Simulation summary

Interstitial N in ZnInGaO4 in R3m (in the growth that favours it most, with chemical potentials relative to the elements of -1.03 eV for N) was studied in r2SCAN with HSE06 band edges (remark: a lower state may be missing; an unsure finite-size correction; not checked against measurements), where its formation energy in the +3 charge state with the Fermi level at the valence band maximum equals 1.15 eV.

Within rev-vdW-DF2, Pt in place of one Ru atom 4.6 Å below the Ru(10-10) surface is found to have a height of Pt relative to the top atomic plane of the clean surface of -4.59 Å, a displacement Δr of Pt from its nominal lattice site of 0.00 Å, a nearest-neighbor Pt–Ru distance of 2.67 Å, a partial charge on Pt from Bader analysis of -0.49 e and a largest shift in a host atom's position of 0.03 Å.

a single N-for-O substitution in an amorphous oxide with cation composition In:Ga:Zn = 5:1:6 (O site with Ga–O = 1.82 Å and In–O = 2.15, 2.16 Å before defect formation) was studied in DD-PBE0 (remark: a learned potential made the glass; not checked against measurements, and a related check on crystals missed; a single hole may be bound too weakly; one site in one model; may include the glass's own relaxation), where its effective U of the defect equals -0.09 eV.

Within harmonic transition-state theory on RPBE//rev-vdW-DF2, loss of one H atom from adsorbed CHOH to the surface, forming COH* and H*, on Si-terminated Mo5Si3(110) is found to have a lg(k_fwd/s⁻¹) at 200 °C of 12.0, a lg(k_fwd/s⁻¹) at 300 °C of 12.3, a lg(k_fwd/s⁻¹) at 400 °C of 12.6 and a log10 of the site-normalized backward rate constant in s⁻¹ at unit coverages, 300 °C of 4.6.

Within r2SCAN on rescaled PBEsol geometries, an unsupported 0.39-nm-thick nanosheet with (100) faces, made of cubic platinum in Fm-3m, No. 225 (thickness of 2 atomic planes) is found to have a N(EF) of 2.14 states/(eV atom).

the gas-phase dissociative electron attachment e⁻ + Hhfac → CF3C(OH)CC(O)CF3 + H⁻ (parent molecule: hexafluoroacetylacetone (enol)) was studied in PBE0-D3(BJ)//ωB97X-D3(BJ) (remark: not checked against measurements), where its reaction threshold energy from thermochemistry at 0 K equals 4.36 eV.

Within r2SCAN (VASP), lithium replacing aluminum at the intrinsic stacking fault on the (111) plane in cubic aluminium in Fm-3m, No. 225 is found to have a relaxation volume at a bulk-like site far from the fault plane of 0.1 Å³.

Within PBE0-D3(BJ)//ωB97X-D3(BJ), gaseous FeBr(CO)4 (name: bromotetracarbonyliron) (remark: not checked against measurements; the double hybrid and the other functionals disagree) is found to have an electron affinity (vertical) of 1.78 eV, an EA (adiabatic) of 2.53 eV and an E(neutral) − E(anion) at the anion's equilibrium geometry of 3.38 eV.

Within hybrid DFT (HSE06), the Ag_Si defect in diamond cubic elemental silicon (overall spin moment 2 μB when the defect charge is +1, 1 μB when it is 0) (remark: the spin is unsure; such energies were too low in their lab check) is found to have a photon energy of vertical emission on electron capture at charge +1, if radiative of 0.76 eV, a vertical photoionisation energy for electron release from charge state 0 of 0.94 eV, a vertical luminescence energy for valence-band hole capture, initial defect charge 0 of 0.20 eV and a vertical optical ionization energy, hole to the valence band, initial charge state +1 of 0.37 eV.

the gas-phase dissociative ionization e⁻ + SnMe2(OMe) → SnMe(OMe)⁺ + CH3 + 2 e⁻ was studied in PBE0-D3(BJ)//ωB97X-D3(BJ) (remark: not checked against measurements), where its reaction threshold energy from thermochemistry at 0 K equals 9.23 eV.

Within DFT (r2SCAN), a Ge dangling bond (backed by three Ge) near the interface of HfO2 on Ge(001) (0.4 Å into the Ge from interface 1, the upper (001) face of Ge against HfO2, Fermi level at the VBM of Ge, against H2 molecules) (remark: one site in one model; not checked against measurements) is found to have a defect formation energy from the H-passivated site, charge state 0 of 0.49 eV and a defect formation energy from the H-passivated site, charge state -1 of 0.41 eV.

Hf0.5Zr0.5O2:(Y,Ta) in the polar Pca2₁ phase, on 3.12% and 3.12% of cation sites respectively (0 GPa, Hf15Zr15YTaO64 quasirandom supercell, single configuration) was studied in DFT (PBEsol) (remark: not checked against measurements), where its mean electronic dielectric constant equals 5.33.